{"compound": "hexagonal FeGe", "space_group": "P6/mmm", "system": "Al substituting for Fe, 1 in 18", "method": "PBEsol", "a-axis lattice constant [angstrom]": 4.919, "unit-cell parameter c [angstrom]": 3.980, "mean dopant–neighbour distance over the 10 closest atoms [angstrom]": 2.491, "relative change in volume per atom [%]": 1.118}
{"compound": "Y4Ag", "space_group": "I4/m", "method": "MS0", "DOS near EF (about ±0.4 eV) [states/eV per atom]": 1.272}
{"compound": "Sr₂CaMgCu₄P₄", "space_group": "C2/m", "method": "r2SCAN", "density [g/cc]": 4.572, "mean nearest-neighbour distance [angstrom]": 2.547, "a-axis lattice constant [angstrom]": 17.36, "cell length b [angstrom]": 4.037, "unit-cell parameter c [angstrom]": 6.985, "conventional unit cell angle β [°]": 113.5}
{"compound": "TiNi₂Te₃", "space_group": "P2₁/m", "system": "substitutional Zr impurity at the Ti site, 1 out of 4", "method": "rVV10", "DOS near EF (about ±0.4 eV) [states/eV per atom]": 0.849}
{"compound": "Ag₄SiSe₄", "space_group": "Cm", "method": "HISS", "remark": "doubtful", "directional harmonic mean hole mass ⟨1/mh*⟩⁻¹ [mₑ]": 1.550}
{"compound": "CuAuAl₂Se₄", "space_group": "I4̄", "method": "SCAN", "electron effective mass [mₑ]": 0.12}
{"compound": "LaPdSb₂", "space_group": "P4/nmm", "method": "OFR2", "remark": "doubtful: it includes the strain energy of another functional's geometry", "ΔHf [eV per atom]": -0.94}
{"compound": "MgMn₂Rh₃ (101) surface", "space_group": "P4/mmm", "system": "11.4 Å thin film", "method": "r2SCAN", "magnetization M [μ_B/atom]": 1.48}
{"compound": "ScHfRhZn", "space_group": "P4mm", "method": "HSE06", "remark": "doubtful: it includes the strain energy of another functional's geometry", "ΔHf [eV per atom]": -0.71}
{"compound": "Na₄TlI₅ (001) surface", "space_group": "Immm", "system": "11.5 Å thin film", "method": "PET-MAD-S 1.6+D3(BJ) (machine-learned potential)", "surface energy σ [J/m²]": 0.34}
{"compound": "SrAs (112̄0) surface", "space_group": "P6̄m2", "system": "9.6 Å thin film", "method": "HSE06", "remark": "doubtful: this k-mesh is coarse for a metal", "EA [eV]": 2.22}
{"compound": "Nb₂VAu", "space_group": "P4/mmm", "method": "PBEsol", "DOS near EF (about ±0.4 eV) [states/eV per atom]": 0.948, "modulus of rigidity (Hill average) [GPa]": 39.75, "VRH-averaged elastic modulus E [GPa]": 111.6, "single-crystal elastic constant C11 [GPa]": 264.0, "single-crystal elastic constant C12 [GPa]": 150.3, "single-crystal elastic constant C13 [GPa]": 172.5}
{"compound": "beta-CsBiS₂ (001) surface", "system": "10.8 Å thin film", "method": "r2SCAN+SOC", "calculated E_gap [eV]": 1.93, "measured": "bulk CsBiS2 (β, CsSbS2 type, P21/c): band gap = 1.43 eV"}
{"compound": "Li₅PS₄Cl₂", "space_group": "Amm2", "system": "substitutional Bi impurity at the S site (4-fold site), 6.25% Bi-doped", "method": "PBEsol", "remark": "doubtful", "net magnetic moment of the simulation cell (spin only) [μ_B]": 1}
{"compound": "ZrMo3C2N2", "space_group": "C2/m", "system": "neutral C-on-N antisite, 32-atom cell, from the pure elements", "method": "PET-OMat-S (machine-learned potential)", "defect formation enthalpy ΔHf [eV]": 1.50}
{"compound": "stannite-type Cu₂CdGeTe₄", "system": "substitutional Sb impurity at the Cu site, 1 out of 8", "method": "HSE06", "calculated E_LUMO − E_HOMO [eV]": 0.000}
{"compound": "HfTiN2", "space_group": "R-3m", "system": "neutral Ti-on-Hf antisite, 28-atom cell", "method": "MGGAC", "DOS near EF (about ±0.4 eV) [states/eV per atom]": 0.406}
{"compound": "BaPb₂F₅I (100) surface", "space_group": "P4/nmm", "system": "9.0 Å thin film", "method": "HISS", "EA [eV]": 3.10}
{"compound": "Ti₄CrAlN₂ (112̄0) surface", "space_group": "P6̄m2", "system": "7.3 Å thin film", "method": "PBEsol", "calculated E_gap [eV]": 0.00}
{"compound": "Sc₂Rh₅P₂", "space_group": "P4/mmm", "system": "neutral P monovacancy, 36-atom supercell, referenced to the pure elements", "method": "PET-OMat-S (machine-learned potential)", "defect formation enthalpy ΔHf [eV]": 2.94}
{"compound": "ThNiSi", "space_group": "I41md", "system": "(110) surface, 4.3 Å film", "method": "r2SCAN+rVV10", "ionization potential (IP) [eV]": 3.27}
{"compound": "AuAgCu₂", "space_group": "Pmmm", "system": "neutral Cu monovacancy, 32-atom supercell, referenced to the pure elements", "method": "PBEsol", "defect formation enthalpy ΔHf [eV]": 0.59}
{"compound": "PbBi₂Te₃Se", "space_group": "Pm", "method": "GFN1-xTB (tight binding)", "modulus of rigidity (Hill average) [GPa]": 23.36, "VRH-averaged elastic modulus E [GPa]": 62.34, "highest Γ-point phonon frequency of the simulation cell [cm^-1]": 200.1, "energy relative to the composition-weighted average of PbBi₂Te₄ and PbBi₂Se₄ in their R3̄m forms [meV atom⁻¹]": -3.099, "ν_VRH": 0.334}
{"compound": "RbKSe₅", "space_group": "Cm", "method": "SCAN", "calculated largest eigenvalue gap in the neighborhood of the Fermi level [eV]": 1.067, "calculated E_LUMO − E_HOMO [eV]": 1.067}
{"compound": "RuRh₄Al₅ (101) surface", "space_group": "P4/mmm", "system": "11.7 Å thin film", "method": "optPBE-vdW", "remark": "doubtful: it includes the strain energy of another functional's geometry", "surface energy σ [J/m²]": 2.71}
{"compound": "LaAu₄AgGa₂ (112̄0) surface", "space_group": "R3̄m", "system": "4.4 Å thin film", "method": "PBEsol", "surface energy σ [J/m²]": 0.92}
{"compound": "Ba6Mg2In", "space_group": "Fmmm", "system": "(100) surface, 12.1 Å film", "method": "HSEsol", "remark": "doubtful: it includes the strain energy of another functional's geometry", "surface energy σ [J/m²]": 0.40}
{"compound": "MgZn₂O₃", "space_group": "Amm2", "system": "neutral Mg monovacancy (site 2 of 2), 24-atom supercell, referenced to the pure elements", "method": "rVV10", "defect formation enthalpy ΔHf [eV]": 7.64}
{"compound": "TaNb12Sb3", "space_group": "Pmmm", "method": "vdW-DF-cx", "remark": "doubtful: it includes the strain energy of another functional's geometry", "ΔHf [eV per atom]": -0.24}
{"compound": "kesterite Cu2ZnSnSe4", "space_group": "I-4", "system": "Lu substituting for Sn, 1 in 4", "method": "r2SCAN", "energy of substitution [eV]": -2.78}
{"compound": "Pb₃Sn₂SeTe₄", "space_group": "Cm", "system": "substitutional P impurity at the Te site (site 2 of 4), 1 out of 12", "method": "r2SCAN", "energy of substitution [eV]": 1.37}
{"compound": "Li₂RhGa", "space_group": "F4̄3m", "system": "neutral Rh-on-Ga antisite, 32-atom supercell, referenced to the pure elements", "method": "LDA", "remark": "doubtful", "defect formation enthalpy ΔHf [eV]": 1.83}